Computed values

r2SCAN with HSE06 band edges predicts that the PtSi/Si (111) metal-semiconductor junction, with segregated As (remark: this method failed its lab check) has a Schottky barrier Φ_n of 0.32 eV and a Schottky barrier Φ_p of 0.79 eV.
DFT-r2SCAN gives the LaSi/Si (001) metal-semiconductor junction, with segregated Sb an interfacial energy of 0.53 J/m².
r2SCAN+rVV10 gives P-6m2 WN(10-10) on P6/mmm LaGa2(10-12) a work of separation (WoS) of 2.07 J/m², a shortest interfacial contact distance of 2.36 Å and a CPD of 2.44 eV.
r2SCAN+rVV10 gives P6/mmm VB2(10-12) on Fm-3m PbSe(100) (remark: this method failed a lab check: work of separation) a work of separation (WoS) of 2.15 J/m².
r2SCAN+rVV10 predicts that Pm-3m TmTl (111) on Fm-3m Li2S (111) (remark: this method failed a lab check: work of separation) has a work of separation (WoS) of 0.83 J/m².
r2SCAN+rVV10 predicts that Pm-3n V3Sb (100) on P4_2/mnm SnO2 (100) has a shortest interfacial contact distance of 1.79 Å and a potential step due to the interface dipole of -2.47 eV.
r2SCAN with hybrid band edges gives the interface between a-B0.7La0.3O1.09N0.27 and GaN (remark: a learned potential made the glass; this method failed a lab check: barrier for electrons) a ΔE_c (B0.7La0.3O1.09N0.27 minus GaN) of 2.882 eV.
DFT-r2SCAN gives the Ni/GaAs (110) metal-semiconductor junction an interfacial energy of 0.87 J/m².
r2SCAN+rVV10 predicts that P4/nmm SnO(001) on Ia-3 Lu2O3(100) has a work of separation (WoS) of 0.76 J/m², a shortest interfacial contact distance of 2.09 Å and a potential step due to the interface dipole of 0.79 eV.
r2SCAN+rVV10 gives I-42m V3S (100) on Pnma GeS (100) (remark: this method failed a lab check: work of separation) a work of separation (WoS) of 1.86 J/m².
HSE06 with r2SCAN's spin-orbit shift gives a BiI3/In2Se3-oct van der Waals heterostructure a calculated E_g(In2Se3-oct) of 1.504 eV and a calculated E_g(BiI3) of 2.164 eV.
r2SCAN+rVV10 with HSE06 band edges predicts that monolayer MoS2 on Pt(110) (remark: this method failed a lab check: a barrier's change between two contacts, against spectra) has a Schottky barrier Φ_n of 0.871 eV and a Schottky barrier Φ_p of 1.207 eV.
r2SCAN+rVV10 predicts that Co (0001) on a Ti-terminated CaTiO3 (010) substrate (remark: this method failed a lab check: a work of adhesion's change between two substrates) has an interfacial cleavage energy of 1.59 J/m², a metal–substrate work of adhesion W_a (not exceeding 2σ_metal) of 1.59 J/m² and a wetting angle θ of 112 deg.
r2SCAN+rVV10 with HSE06 band edges predicts that P42/nmc Zn3P2(001) on Pmc21 InGaN2(100) [wurtzite (11-20)] has a valence band offset ΔE_v (positive if lower in InGaN2) of 0.95 eV and a conduction band offset ΔE_c (positive if lower in InGaN2) of 0.53 eV.
HSE06 + spin-orbit coupling predicts that the InAlN (In fraction 0.125)/GaN heterojunction grown on GaN(0001) (remark: this method failed a lab check: barrier for holes) has a valence band offset ΔE_v (positive if lower in GaN) of -0.465 eV.
HSE06 + spin-orbit coupling gives the Si0.0625Ge0.84375Sn0.09375/In0.0625Al0.625Ga0.3125As heterojunction grown on Ge(110) (remark: this method failed a lab check: barrier for electrons) a conduction band offset ΔE_c (positive if lower in Si0.0625Ge0.84375Sn0.09375) of 0.316 eV.
r2SCAN+rVV10 predicts that P-4m2 Si3Ge (112) [diamond structure (110)] on F-43m InAs (110) has a work of separation (WoS) of 1.48 J/m² and a shortest interfacial contact distance of 2.35 Å.
DFT-r2SCAN predicts that Ir3W on amorphous HfO2 (remark: a learned potential made the glass) has a vacuum work function of the separated metal slab of 4.873 eV and an ideal work of separation with unrelaxed surfaces of 2.137 J/m².
r2SCAN+rVV10 predicts that P6/mmm NbAu2 (10-10) on P4_2/mnm MoO2 (100) has a work of separation (WoS) of 3.18 J/m², a shortest interfacial contact distance of 1.92 Å and a CPD of -2.25 eV.
a dielectric-dependent hybrid + spin-orbit coupling gives the β-AlGaO3/β-Al1.25In0.25Ga0.5O3 heterojunction grown on β-Ga2O3(−201) a conduction band offset ΔE_c (positive if lower in β-AlGaO3) of -0.030 eV, a calculated E_g(β-AlGaO3) of 6.054 eV and a calculated E_g(β-Al1.25In0.25Ga0.5O3) of 5.958 eV.
r2SCAN+rVV10 with HSE06 band edges gives P4_2/ncm AuI (001) grown on P4_2/mcm AgTaF6 (001) a valence band offset ΔE_v (positive if lower in AgTaF6) of 1.82 eV and a conduction band offset ΔE_c (positive if lower in AgTaF6) of -1.27 eV.
r2SCAN with HSE06 band edges predicts that the ZrPd3/InP (001) metal-semiconductor junction (remark: this method failed its lab check) has a Schottky barrier Φ_n of 0.42 eV and a Schottky barrier Φ_p of 0.92 eV.
r2SCAN+rVV10 predicts that Hf (0001) on a Ti-terminated Ti3AlC2 (0001) substrate has an interfacial cleavage energy of 4.17 J/m², a metal–substrate work of adhesion W_a (not exceeding 2σ_metal) of 4.17 J/m² and a separation between the metal and substrate slabs of 2.68 Å.
r2SCAN+rVV10 predicts that P4_32_12 SiO2 (100) on Fm-3m Na2Te (111) has a work of separation (WoS) of 1.25 J/m², a shortest interfacial contact distance of 2.20 Å and a potential step due to the interface dipole of 2.80 eV.